According to harmonic transition-state theory on RPBE//rev-vdW-DF2, the reaction HI* → H* + I* on Ir(111) precovered with 2.5 Me-amd per nm² (1.61 nm² cell, Me-amd: N,N'-dimethylacetamidinate) (remark: the saddle is mainly another motion than the bond's breaking) has a 200 °C forward rate constant, log10(k/s⁻¹) of 10.6, a 300 °C forward rate constant, log10(k/s⁻¹) of 11.0, a 400 °C forward rate constant, log10(k/s⁻¹) of 11.3 and a log10 of the reverse rate constant in s⁻¹ at 300 °C, per site at unit coverages of -0.1. According to harmonic transition-state theory on RPBE//rev-vdW-DF2, the dissociation of adsorbed RhCl3 into adsorbed RhCl2 and Cl on B-precovered Rh(111) (23.8 B atoms per nm²) (surface cell area 1.01 nm²) (remark: the surface itself rearranges; the layer rearranges into a lower form than its reference; an adsorbed state may be short-lived; it may split as it lands; the layer has a lower arrangement that the search missed; the saddle has no imaginary mode on a rigid slab; counts from the reactant's rearranged layer; the saddle is mainly another motion than the bond's breaking; may be too fast, as any rise to the separated fragments isn't counted) has a 200 °C forward rate constant, log10(k/s⁻¹) of 12.2, a 300 °C forward rate constant, log10(k/s⁻¹) of 12.3 and a 400 °C forward rate constant, log10(k/s⁻¹) of 12.3.